Calculated properties

A substitutional Nb impurity at the W site (NbW) in h-WO3 in P6/mmm (11.1% Nb) was studied in r2SCAN meta-GGA, where its lattice constant a equals 7.437 Å, its unit-cell edge length c equals 3.824 Å, its average bond length at the dopant site (6 nearest neighbors) equals 1.960 Å and its lattice volume change on a per-atom basis equals 1.043 %.

Sn3SeTe2 in C2/m was studied in DFT (PBEsol), where its E_f equals -0.33 eV per atom.